trigonal ZnCdTe<sub>2</sub> (P3m1)
functional: Stillinger-Weber (force field)
volume: 31.0 Å^3/atom